formula	system	functional	remark	result
HCN adsorbed on Si-terminated NbSi2(10-12)	-	rev-vdW-DF2	-	ZPE change on adsorption 0.09 eV; adsorbate net charge from Bader charge analysis -2.19 e; work function change upon adsorption at one adsorbate per 1.53 nm² -0.16 eV; highest adsorbate normal-mode frequency (harmonic approximation) 3009 cm^-1
CH3I adsorbed on Ni(111)	-	rev-vdW-DF2	-	ZPE change on adsorption 0 eV; adsorbate net charge from Bader charge analysis 0.14 e; work function change upon adsorption at one adsorbate per 0.85 nm² -1.09 eV; highest adsorbate normal-mode frequency (harmonic approximation) 3103 cm^-1
cyclopentadiene/Cu(111) adsorption system	-	rev-vdW-DF2	-	ZPE change on adsorption 0.01 eV; adsorbate net charge from Bader charge analysis -0.08 e; work function change upon adsorption at one adsorbate per 0.9 nm² -1.09 eV; highest adsorbate normal-mode frequency (harmonic approximation) 3122 cm^-1
AlF3 adsorbed on Rh(111)	-	rev-vdW-DF2	-	ZPE change on adsorption 0.01 eV; adsorbate net charge from Bader charge analysis -0.06 e; work function change upon adsorption at one adsorbate per 1.01 nm² 0.80 eV; highest adsorbate normal-mode frequency (harmonic approximation) 829 cm^-1
Ir(211) with adsorbed HCOOH	-	rev-vdW-DF2	-	ZPE change on adsorption 0.02 eV; adsorbate net charge from Bader charge analysis 0.03 e; work function change upon adsorption at one adsorbate per 1.09 nm² -0.71 eV; highest adsorbate normal-mode frequency (harmonic approximation) 3033 cm^-1
Al(dmap)I2 adsorbed on Al-terminated θ-CuAl2(001)	dmap: 1-dimethylamino-2-propoxide	rev-vdW-DF2	some starts fell apart, so it may be short-lived	ZPE change on adsorption 0.01 eV; adsorbate net charge from Bader charge analysis -0.98 e; work function change upon adsorption at one adsorbate per 1.83 nm² -0.64 eV; highest adsorbate normal-mode frequency (harmonic approximation) 3058 cm^-1
Mo(110) with adsorbed MoO2Br	-	rev-vdW-DF2	some starts fell apart, so it may be short-lived	ZPE change on adsorption 0.01 eV; adsorbate net charge from Bader charge analysis -1.94 e; work function change upon adsorption at one adsorbate per 1.12 nm² -0.29 eV; highest adsorbate normal-mode frequency (harmonic approximation) 435 cm^-1
Ti(CH3CH(CH3)O)4 adsorbed on Si-terminated C54-TiSi2(111)	-	rev-vdW-DF2	-	ZPE change on adsorption 0.03 eV; adsorbate net charge from Bader charge analysis -0.83 e; work function change upon adsorption at one adsorbate per 1.82 nm² -0.83 eV; highest adsorbate normal-mode frequency (harmonic approximation) 3057 cm^-1
AlH2(EtCp) adsorbed on Al/Ni-terminated NiAl(110)	-	rev-vdW-DF2	some starts fell apart, so it may be short-lived	ZPE change on adsorption 0 eV; adsorbate net charge from Bader charge analysis 0.34 e; work function change upon adsorption at one adsorbate per 0.94 nm² -0.63 eV; highest adsorbate normal-mode frequency (harmonic approximation) 3138 cm^-1
MoCl4* on the Si-terminated hexagonal MoSi2(10-11) surface	-	rev-vdW-DF2	the surface itself rearranges; some starts fell apart, so it may be short-lived	ZPE change on adsorption 0.03 eV; adsorbate net charge from Bader charge analysis -1.14 e; work function change upon adsorption at one adsorbate per 1.07 nm² 0.34 eV; highest adsorbate normal-mode frequency (harmonic approximation) 344 cm^-1
CH3C(CH2)CH3 adspecies on the Si termination of Mo5Si3(110)	-	rev-vdW-DF2	-	ZPE change on adsorption 0.04 eV; adsorbate net charge from Bader charge analysis -1.14 e; work function change upon adsorption at one adsorbate per 1.01 nm² -0.50 eV; highest adsorbate normal-mode frequency (harmonic approximation) 2994 cm^-1
SiBr3N(CH3)2* on Si-terminated TiSi(210) (cell axes b < c < a)	-	rev-vdW-DF2	-	ZPE change on adsorption 0 eV; adsorbate net charge from Bader charge analysis -0.10 e; work function change upon adsorption at one adsorbate per 0.97 nm² -0.50 eV; highest adsorbate normal-mode frequency (harmonic approximation) 3040 cm^-1
SiCl3CH2CHCH2 on Ni/Si-terminated NiSi(111)	-	rev-vdW-DF2	-	ZPE change on adsorption 0.04 eV; adsorbate net charge from Bader charge analysis -1.21 e; work function change upon adsorption at one adsorbate per 1.16 nm² -0.14 eV; highest adsorbate normal-mode frequency (harmonic approximation) 2963 cm^-1
Hdmpd adsorbed on Ru(10-15)	Hdmpd: 2,4-dimethyl-1,3-pentadiene	rev-vdW-DF2	-	ZPE change on adsorption -0.01 eV; adsorbate net charge from Bader charge analysis -0.36 e; work function change upon adsorption at one adsorbate per 1.35 nm² -0.54 eV; highest adsorbate normal-mode frequency (harmonic approximation) 3041 cm^-1
Si-terminated IrSi(011) slab (axes b < a < c) carrying adsorbed IrH(PF3)4	-	rev-vdW-DF2	-	ZPE change on adsorption 0.01 eV; adsorbate net charge from Bader charge analysis -0.79 e; work function change upon adsorption at one adsorbate per 1.57 nm² 0.10 eV; highest adsorbate normal-mode frequency (harmonic approximation) 2078 cm^-1
WI3 adsorbed on Si-terminated tetragonal WSi2(112)	-	rev-vdW-DF2	-	ZPE change on adsorption 0.02 eV; adsorbate net charge from Bader charge analysis -0.79 e; work function change upon adsorption at one adsorbate per 1.24 nm² 0.25 eV; highest adsorbate normal-mode frequency (harmonic approximation) 176 cm^-1
CH3NC(CH3)NCH2 adsorbed on Sc/Si-terminated ScSi(010) (axes c < a < b)	-	rev-vdW-DF2	the program warned about an electronic state	ZPE change on adsorption 0.01 eV; adsorbate net charge from Bader charge analysis -1.26 e; work function change upon adsorption at one adsorbate per 1.16 nm² -0.06 eV; highest adsorbate normal-mode frequency (harmonic approximation) 3050 cm^-1
SiH3N(C(CH3)(NCH(CH3)2))(CH(CH3)2) adsorbed on Ni-terminated δ-Ni2Si(100) (axes b < a < c)	-	rev-vdW-DF2	-	ZPE change on adsorption -0.04 eV; adsorbate net charge from Bader charge analysis 0.00 e; work function change upon adsorption at one adsorbate per 1.57 nm² -0.93 eV; highest adsorbate normal-mode frequency (harmonic approximation) 3045 cm^-1
W(110) with adsorbed WCl3	-	rev-vdW-DF2	some starts fell apart, so it may be short-lived	ZPE change on adsorption 0.04 eV; adsorbate net charge from Bader charge analysis -0.77 e; work function change upon adsorption at one adsorbate per 1.14 nm² 0.50 eV; highest adsorbate normal-mode frequency (harmonic approximation) 328 cm^-1
CH2CH2CH2CHCH ring adsorbed on Al/Rh-terminated RhAl(110)	-	rev-vdW-DF2	-	ZPE change on adsorption 0 eV; adsorbate net charge from Bader charge analysis -0.17 e; work function change upon adsorption at one adsorbate per 1.01 nm² -0.85 eV; highest adsorbate normal-mode frequency (harmonic approximation) 3029 cm^-1
SiH3N(C(CH3)(NCH3))(CH3) adsorbed on Si-terminated MnP-type RhSi(011) (axes b < a < c)	-	rev-vdW-DF2	some starts fell apart, so it may be short-lived	ZPE change on adsorption 0.03 eV; adsorbate net charge from Bader charge analysis -0.09 e; work function change upon adsorption at one adsorbate per 1.58 nm² -1.18 eV; highest adsorbate normal-mode frequency (harmonic approximation) 3083 cm^-1
Al(CH3CH(CH3)O)(N(CH3)2)2 adsorbed on Al-terminated Al3Ti(110)	-	rev-vdW-DF2	-	ZPE change on adsorption 0.06 eV; adsorbate net charge from Bader charge analysis -1.26 e; work function change upon adsorption at one adsorbate per 1.87 nm² -0.85 eV; highest adsorbate normal-mode frequency (harmonic approximation) 3037 cm^-1
Pt(CH3)2(cod) adsorbed on Si-terminated PtSi(011) (axes b < a < c)	cod: 1,5-cyclooctadiene	rev-vdW-DF2	-	ZPE change on adsorption 0 eV; adsorbate net charge from Bader charge analysis -1.10 e; work function change upon adsorption at one adsorbate per 1.58 nm² -0.59 eV; highest adsorbate normal-mode frequency (harmonic approximation) 3054 cm^-1
cyclo[CH2CH2CH2CH2CH2] adsorbed on Al-terminated γ-TiAl(110)	-	rev-vdW-DF2	-	ZPE change on adsorption 0 eV; adsorbate net charge from Bader charge analysis -0.09 e; work function change upon adsorption at one adsorbate per 1.37 nm² -0.12 eV; highest adsorbate normal-mode frequency (harmonic approximation) 2993 cm^-1